* Al2O3/SnTi interface: r²SCAN (remark: a learned potential made the glass; this method failed a lab check: effective work function on HfO₂) effective work function 4.10 eV
* HfSiO4/La interface: r²SCAN (remark: a learned potential made the glass; this method failed a lab check: effective work function on HfO₂) effective work function 3.73 eV
* ZrO2/W interface: r²SCAN (remark: a learned potential made the glass; this method failed a lab check: effective work function on HfO₂) effective work function 4.05 eV
* Pt3Cu on amorphous Al2O3: r²SCAN (remark: a learned potential made the glass; this method failed a lab check: effective work function on HfO₂) effective work function 5.23 eV